AgPbCl3 (Pm) by DFT (PBEsol) -> bulk modulus 18 GPa
Y6LuScO2 (Fm-3m) by DFT (PBEsol) -> lowest optical phonon at the zone centre (negative if imaginary) 46.62 cm⁻¹
TaS2 (R-3m), shear strain of +6.75% between the [11-20] and [1-100] directions by r²SCAN+rVV10 -> density of states within about 0.2 eV of the Fermi level 0.485 states/eV per atom, mean Fermi velocity 5.593 10⁵ m/s, energy relative to the unstrained cell 17.79 meV/atom, shear stress 4.381 GPa
LaScAs (P4/nmm) by vdW-DF3-opt2 -> density of states within about 0.2 eV of the Fermi level 1.264 states/eV per atom
SnSiO4 (I-4), ε_biax = +4.5% in the (001) plane, all other strains zero by DD-r²SCANH -> calculated smallest direct gap 7.947 eV
CdZn2In2O6 (R3m), under biaxial strain of +3% in the (11-20) plane by DFT (PBEsol) (remark: without LO-TO splitting) -> top optical phonon 683 cm⁻¹
IrSeF (R3m) by r²SCAN+rVV10 -> volume 17.1 Å³ per atom
Cd3In3P3Se2S (Cm) by r2SCAN meta-GGA -> energy of formation -0.56 eV per atom
Ba2CuAu (P63/mmc), uniaxial [1-100] strain of +1.5%, laterally clamped by CHGNet 0.3.0 (machine-learned potential) (remark: without LO-TO splitting) -> top optical phonon 103 cm⁻¹
Ti2AgAl3 (Cmmm), under biaxial strain of -0.75% in the (010) plane by EAM (force field) (remark: doubtful: it relaxed to a cell whose proportions differ from the given one's by over 8%) -> energy relative to the unstrained cell 0.341 meV/atom, mean in-plane stress, positive in tension -0.435 GPa
TiCu (P21/m), on the lattice of TiPt by r2SCAN meta-GGA -> net moment 0.49 μB per atom
MgIrRhAl (F-43m) by HSE06 hybrid DFT -> volume 13.7 Å³ per atom
Rb4K4SeS3 (Pm) by HSE06 hybrid DFT -> energy of formation -1.13 eV per atom
Ca2CdI2Br4 (C2/m) by HSE06+D3(BJ) -> calculated band gap 3.66 eV
TaZrCGe (P-6m2) by MACE-MPA-0 (machine-learned potential) -> elastic constant C44 110.6 GPa, Poisson's ratio (Hill average) 0.299, longitudinal speed of sound in a polycrystal 5.624 km/s, transverse speed of sound in a polycrystal 3.012 km/s, elastic Debye temperature 404.4 K
Au3Zn2Al (Cmmm), at 5 gigapascals by r2SCAN meta-GGA -> lattice constant a 4.441 Å, lattice constant b 13.33 Å, lattice constant c 3.086 Å, density 13.62 g/cm³, mean distance to the nearest neighbour 2.684 Å, shortest distance from Au to its first shell of neighbours 2.664 Å